First-principles data

## Ru<sub>2</sub>GaSn in Fm-3m
r2SCAN results
calculated band gap with SOC: 0.00 eV

## TlLaTiO<sub>4</sub> in P4/nmm
r2SCAN+rVV10 results
effective mass of electrons: 0.92 m₀

## Ba<sub>2</sub>SnBiP in P2<sub>1</sub>/m
r2SCAN+rVV10 results
interband transition threshold: 0.46 eV
solar absorptance at zero transmittance: 63 %
light transmittance τ<sub>v</sub> of a 10 nm layer: 36 %
hyperbolic spectral bandwidth Δ(ħω): 0.00 eV
mean interband ε″ (800–2500 nm): 5.1

## ordered In<sub>0.2</sub>Ga<sub>0.8</sub> in I4/mmm
r2SCAN results
L* value: 92
CIELAB red-green coordinate a*: 0.00
b* coordinate in CIELAB colour space: -1
CIELAB chroma C*: 1